According to DFT (r2SCAN), a Si_Al center in AlIr [Pm-3m] has a net Bader charge of silicon of 1.26 e, a magnetic moment on the Si atom of 0 Bohr magnetons, a V_rel of -0.6 Å^3, a nearest Si–Ir separation of 2.55 Å and a nearest Si–Al separation of 3.02 Å.
According to r2SCAN on r2SCAN+rVV10 geometries, a Si atom (bonded to 4 F, and to O of the surface) of intact adsorbed SiF4 on aminated m-HfO2(001) (3.8 μ-NH2 nm⁻², 3.8 μ-OH nm⁻²) (coverage = 0.95/nm2) (remark: the surface is metastable, as it has a lower form) has a Bader charge on Si in the ground state of 3.27 e, a QTAIM charge of Si in the presence of the core hole, including the hole's charge of 3.51 e and a Bader electrons gained by the adsorbate upon core-hole creation (overestimates the charge transfer) of 0.32.
At the DFT (r2SCAN) level, vacancy-mediated Si diffusion in RuAl (ruthenium aluminide) [Pm-3m] (starting from an Si_Ru–V_Ru pair, whose minimum-energy arrangement puts Si on the Al sublattice) shows a Bader charge on Si at the saddle point of -0.22 e, a magnetic moment of Si at the transition state of 0 Bohr magnetons, a V_rel (saddle point) of 2.5 Å^3, a minimum Si-Ru distance at the transition state of 2.36 Å and a minimum Si-Al distance at the transition state of 2.45 Å.
At the DFT (r2SCAN) level, vacancy-mediated Si diffusion in AlSc [Pm-3m] (starting from an Si_Sc–V_Sc pair, whose minimum-energy arrangement puts Si on the Al sublattice) shows a Bader charge on Si at the saddle point of -2.02 e, a magnetic moment of Si at the transition state of 0 Bohr magnetons, a V_rel (saddle point) of -12.3 Å^3, a minimum Si-Al distance at the transition state of 2.57 Å and a minimum Si-Sc distance at the transition state of 2.87 Å.
At the r2SCAN on r2SCAN+rVV10 geometries level, a Si atom (bonded to N and 3 C) of intact adsorbed trimethyl(pyrrolidino)silane on bare Cu(111) (coverage 0.67 per nm²) shows a Bader charge on Si in the ground state of 2.85 e, a QTAIM charge of Si in the presence of the core hole, including the hole's charge of 2.09 e and a Bader electrons gained by the adsorbate upon core-hole creation (overestimates the charge transfer) of 0.31.
According to r2SCAN on r2SCAN+rVV10 geometries, a Si atom (in C3H9Si; bonded to 3 C, and to O of the surface) of reacted SiMe3Cl (split into C3H9Si (on O) and Cl (on Ga)) on bare β-Ga2O3 (010) surface (coverage = 0.73/nm2) (remark: the surface is metastable, as it has a lower form; other products may be lower) has a Bader charge on Si in the ground state of 2.88 e, a QTAIM charge of Si in the presence of the core hole, including the hole's charge of 2.16 e and a Bader electrons gained by the adsorbate upon core-hole creation (overestimates the charge transfer) of 0.26.
At the r2SCAN on r2SCAN+rVV10 geometries level, a surface Si atom (bonded to O and 2 C, and to F of the adsorbate; 1.4 Å below the adsorbate-free surface's top heavy atom) beside reacted SF4 (split into CH3F3S (with CH3 from the slab, with no bond to the surface) and F (on Si)) on α-cristobalite SiO2(101) with 2.4 OSiMe3 and 2.4 OH per nm² (coverage 0.61 per nm²) (remark: one of several forms of this termination; other products may be lower) shows a Bader charge on Si in the ground state of 3.01 e and a QTAIM charge of Si in the presence of the core hole, including the hole's charge of 2.56 e.
At the DFT (r2SCAN) level, Si-for-W substitution in amorphous W50Si20N30 (site-averaged) (remark: a learned potential made the glass) shows a Si Bader charge of 1.45 e, a volume assigned to silicon by Bader partitioning of the charge density of 9.3 Å^3, a local magnetic moment of Si of 0 Bohr magnetons and a d_min(Si–X), X = any neighbouring atom of 1.79 Å.
At the r2SCAN on r2SCAN+rVV10 geometries level, a Si atom (in Cl3Si; bonded to 3 Cl, and to As of the surface) of reacted SiCl4 (split into Cl3Si (on As) and Cl (on Ga)) on pristine In0.5Ga0.5As(110) (coverage = 0.69/nm2) (remark: the alloy is an ordered stand-in; other products may be lower) shows a Bader charge on Si in the ground state of 2.37 e, a QTAIM charge of Si in the presence of the core hole, including the hole's charge of 1.55 e and a Bader electrons gained by the adsorbate upon core-hole creation (overestimates the charge transfer) of 0.85.
At the DFT (r2SCAN) level, B on C's site next to Cl on C's site in 4H-SiC [P63mc] (4H polytype, charge 0, on the C site with 4 Si at 1.88 to 1.90 Å and the C site with 4 Si at 1.89 Å) shows a Bader charge of one Si atom 1.4 Å from the defect center of 2.48 e, a Bader charge of one Si atom 2.3 Å from the defect center of 2.70 e, a mean Bader charge per atom for 2 Si atoms lying 2.5 Å from the defect center of 2.58 e, a Bader charge on a single Si atom at 3.3 Å from the defect centre, the lower of 2 distinct values there of 2.58 e, a net Bader charge of one silicon atom located 3.3 Å from the center of the defect, for the higher-valued of 2 kinds of site there of 2.70 e and a Bader charge of one C atom 3.5 Å from the defect center of -2.74 e.
According to DFT (r2SCAN), the Si_La–Si_La complex in A-lanthanum(III) oxide (charge 0, atom: Si with 4 O at 1.64 to 1.67 Å, part of the defect) has a ground-state Bader charge of Si of 3.15 e.
At the DFT (r2SCAN) level, interstitial Si in amorphous Ni55W45 (largest interstitial voids as initial sites, relaxed, arithmetic mean over sites) (remark: a learned potential made the glass) shows a Bader effective charge of Si at the easiest hop's saddle, positive for electron loss of 0.20 e, an atoms-in-molecules (AIM) volume of Si at the saddle of the easiest diffusion jump of 11.4 Å^3, a Si magmom at the transition state of the easiest hop of 0 Bohr magnetons and a shortest interatomic distance to Si at the saddle point of the minimum-barrier jump of 2.17 Å.